{"formula": "CdMnTe2", "sg": "P3m1", "case": "on the lattice of CdZnTe2", "xc": "GGA-PBE", "average nearest-neighbour interatomic distance [angstrom]": 2.735, "mean bond length between the Mn site and its 4 nearest neighbours [angstrom]": 2.720}
{"formula": "magnesium iodide", "case": "2D form", "xc": "r²SCAN", "average nearest-neighbour interatomic distance [angstrom]": 2.750, "thickness d from the bottommost to the topmost atom [angstrom]": 3.349, "a-axis lattice constant [angstrom]": 4.364, "mean bond length between the Mg site and its 4 nearest neighbours [angstrom]": 2.750}
{"formula": "PTeSbSe₂", "case": "2D form", "xc": "GGA-PBE", "average nearest-neighbour interatomic distance [angstrom]": 2.586, "thickness d from the bottommost to the topmost atom [angstrom]": 5.716, "a-axis lattice constant [angstrom]": 3.912, "lattice parameter b [angstrom]": 10.22, "average Sb-site bond length (first coordination sphere) [angstrom]": 2.873}
{"formula": "AsSbSeTe₂", "case": "2D form", "xc": "GGA-PBE", "average nearest-neighbour interatomic distance [angstrom]": 2.907, "thickness d from the bottommost to the topmost atom [angstrom]": 6.869, "a-axis lattice constant [angstrom]": 4.108, "mean bond length between the As site and its 6 nearest neighbours [angstrom]": 2.868}
{"formula": "Zr₄Al₂CN", "sg": "P3̄m1", "case": "+2.4% biaxial strain in the (0001) plane, other dimensions held", "xc": "GGA-PBEsol", "average nearest-neighbour interatomic distance [angstrom]": 2.475, "shortest Zr–neighbor distance in the first coordination shell [angstrom]": 2.281, "longest Zr bond length in the first coordination shell [angstrom]": 2.299}
{"formula": "MgGeO₂", "sg": "Cmc2₁", "case": "+1.5% uniaxial strain along [010], other dimensions held", "xc": "rev-vdW-DF2", "average nearest-neighbour interatomic distance [angstrom]": 1.943, "shortest Ge–neighbor distance in the first coordination shell [angstrom]": 1.906, "longest Ge bond length in the first coordination shell [angstrom]": 2.202}
{"formula": "wurtzite gallium antimonide", "case": "+2.25% shear strain between [1-100] and [11-20]", "xc": "GGA-PBEsol", "average nearest-neighbour interatomic distance [angstrom]": 2.635, "shortest Sb–neighbor distance in the first coordination shell [angstrom]": 2.635, "longest Sb bond length in the first coordination shell [angstrom]": 2.654}
{"formula": "Hf₂TiN₃", "sg": "I4/mmm", "case": "+3% shear strain between [110] and [001]", "xc": "GGA-PBE", "average nearest-neighbour interatomic distance [angstrom]": 2.186, "shortest Hf–neighbor distance in the first coordination shell [angstrom]": 2.143, "longest Hf bond length in the first coordination shell [angstrom]": 2.327}
{"formula": "gallium(II) sulfide", "sg": "P6₃mc", "case": "on the lattice of GaSe", "xc": "PBE+D3(BJ)", "average nearest-neighbour interatomic distance [angstrom]": 2.401, "mean bond length between the S site and its 3 nearest neighbours [angstrom]": 2.401}
{"formula": "CdHgAsBr", "sg": "P3m1", "case": "on the lattice of CdHgAsCl", "xc": "PBE+D3(BJ)", "average nearest-neighbour interatomic distance [angstrom]": 2.643, "mean bond length between the Br site and its 3 nearest neighbours [angstrom]": 2.847}
{"formula": "ZrSi₂N₄", "sg": "R3m", "case": "+3.6% biaxial strain in the (0001) plane, other dimensions held", "xc": "GGA-PBEsol", "average nearest-neighbour interatomic distance [angstrom]": 1.885, "longest N bond length in the first coordination shell [angstrom]": 2.230}
{"formula": "zirconium dioxide", "sg": "C2/m", "case": "on the lattice of TiO2", "xc": "GGA-PBEsol", "average nearest-neighbour interatomic distance [angstrom]": 1.902, "average Zr-site bond length (first coordination sphere) [angstrom]": 1.975}
{"formula": "yttrium oxyselenide", "sg": "I4/mmm", "case": "on the lattice of Sc2O2Se", "xc": "GGA-PBEsol", "average nearest-neighbour interatomic distance [angstrom]": 2.307, "mean bond length between the Y site and its 4 nearest neighbours [angstrom]": 2.127}
{"formula": "In₆TeS₂Se₃", "case": "2D form, +1.2% biaxial strain in its plane", "xc": "GGA-PBE", "average nearest-neighbour interatomic distance [angstrom]": 2.659, "thickness d from the bottommost to the topmost atom [angstrom]": 5.581, "shortest S–neighbor distance in the first coordination shell [angstrom]": 2.578, "longest S bond length in the first coordination shell [angstrom]": 2.578}
{"formula": "In₂Ga₂As₃Sb", "sg": "Pm", "case": "+3% biaxial strain in the (001) plane, other dimensions held", "xc": "GGA-PBEsol", "average nearest-neighbour interatomic distance [angstrom]": 2.567, "shortest In–neighbor distance in the first coordination shell [angstrom]": 2.670, "longest In bond length in the first coordination shell [angstrom]": 2.826}
{"formula": "SnSiO₄", "sg": "R3̄m", "case": "on the lattice of GeSiO4", "xc": "GGA-PBE", "average nearest-neighbour interatomic distance [angstrom]": 1.605, "mean bond length between the Sn site and its 4 nearest neighbours [angstrom]": 1.808}
{"formula": "Zr₄Si₃Ge", "sg": "P2/m", "case": "on the lattice of Ti4Si3Ge", "xc": "GGA-PBE", "average nearest-neighbour interatomic distance [angstrom]": 2.623, "mean bond length between the Zr site and its 12 nearest neighbours [angstrom]": 2.790}
{"formula": "GeSiO4", "sg": "Cc", "xc": "GGA-PBE", "remark": "doubtful", "average nearest-neighbour interatomic distance [angstrom]": 1.663, "shortest O–neighbor distance in the first coordination shell [angstrom]": 1.636, "longest O bond length in the first coordination shell [angstrom]": 1.771}
{"formula": "Zr₃N₂", "sg": "R3̄c", "case": "-1.5% biaxial strain in the (10-10) plane, other dimensions held", "xc": "r²SCAN", "average nearest-neighbour interatomic distance [angstrom]": 2.233, "shortest Zr–neighbor distance in the first coordination shell [angstrom]": 2.230, "longest Zr bond length in the first coordination shell [angstrom]": 2.293}
{"formula": "Zr₂AlC MAX phase", "sg": "P6₃/mmc", "case": "-3% biaxial strain in the (0001) plane, other dimensions held", "xc": "r²SCAN", "average nearest-neighbour interatomic distance [angstrom]": 2.445, "shortest Zr–neighbor distance in the first coordination shell [angstrom]": 2.258, "longest Zr bond length in the first coordination shell [angstrom]": 2.258}
{"formula": "HfTi2NbSi8", "sg": "Amm2", "case": "+4.5% biaxial strain in the (001) plane, other dimensions held", "xc": "GGA-PBEsol", "average nearest-neighbour interatomic distance [angstrom]": 2.600, "shortest Hf–neighbor distance in the first coordination shell [angstrom]": 2.753, "longest Hf bond length in the first coordination shell [angstrom]": 2.920}
{"formula": "CaZn3O4", "sg": "I-42m", "case": "+1% uniaxial strain along [100], other dimensions held", "xc": "r²SCAN", "average nearest-neighbour interatomic distance [angstrom]": 2.017, "shortest Zn–neighbor distance in the first coordination shell [angstrom]": 1.981, "longest Zn bond length in the first coordination shell [angstrom]": 2.000}
{"formula": "RhTe", "sg": "P63/mmc", "case": "on the lattice of RhBi", "xc": "GGA-PBEsol", "average nearest-neighbour interatomic distance [angstrom]": 2.761, "mean bond length between the Te site and its 6 nearest neighbours [angstrom]": 2.761}
{"formula": "HfSSe", "case": "2D form", "xc": "GGA-PBE", "average nearest-neighbour interatomic distance [angstrom]": 2.598, "thickness d from the bottommost to the topmost atom [angstrom]": 3.238, "a-axis lattice constant [angstrom]": 3.710, "lattice parameter b [angstrom]": 6.421, "mean bond length between the Hf site and its 6 nearest neighbours [angstrom]": 2.622}
{"formula": "Zn₄Ta₂O₉", "sg": "P3̄c1", "case": "-1.5% biaxial strain in the (0001) plane, other dimensions held", "xc": "r²SCAN", "average nearest-neighbour interatomic distance [angstrom]": 1.939, "shortest O–neighbor distance in the first coordination shell [angstrom]": 1.889, "longest O bond length in the first coordination shell [angstrom]": 2.270}
{"formula": "rocksalt tantalum monocarbide", "sg": "Fm3̄m", "case": "-2.4% biaxial strain in the (001) plane, other dimensions held", "xc": "GGA-PBE", "average nearest-neighbour interatomic distance [angstrom]": 2.186, "shortest C–neighbor distance in the first coordination shell [angstrom]": 2.186, "longest C bond length in the first coordination shell [angstrom]": 2.239}
{"formula": "V₂WC₃", "sg": "P6̄2c", "case": "on the lattice of V2WN3", "xc": "r²SCAN", "average nearest-neighbour interatomic distance [angstrom]": 2.096, "mean bond length between the C site and its 6 nearest neighbours [angstrom]": 2.104}
{"formula": "monoclinic soda ash", "case": "+3% uniaxial strain along [001], other dimensions held", "xc": "GGA-PBEsol", "average nearest-neighbour interatomic distance [angstrom]": 1.687, "shortest C–neighbor distance in the first coordination shell [angstrom]": 1.298, "longest C bond length in the first coordination shell [angstrom]": 1.298}
{"formula": "WNbO₄", "sg": "Cmmm", "case": "-1.5% uniaxial strain along [010], other dimensions held", "xc": "GGA-PBEsol", "average nearest-neighbour interatomic distance [angstrom]": 1.973, "shortest O–neighbor distance in the first coordination shell [angstrom]": 1.952, "longest O bond length in the first coordination shell [angstrom]": 2.062}
{"formula": "ScPbAsBr₂", "sg": "P6̄m2", "case": "on the lattice of ScPbPBr2", "xc": "r²SCAN+rVV10", "average nearest-neighbour interatomic distance [angstrom]": 2.827, "mean bond length between the As site and its 3 nearest neighbours [angstrom]": 2.457}
{"formula": "NiAuPd₂In₂", "sg": "P3m1", "case": "on the lattice of NiAuCu2In2", "xc": "GGA-PBEsol", "average nearest-neighbour interatomic distance [angstrom]": 2.632, "mean bond length between the Pd site and its 14 nearest neighbours [angstrom]": 2.877}
{"formula": "BaTaS3", "sg": "P63/mmc", "case": "on the lattice of BaTiS3", "xc": "GGA-PBEsol", "average nearest-neighbour interatomic distance [angstrom]": 2.636, "mean bond length between the Ta site and its 6 nearest neighbours [angstrom]": 2.465}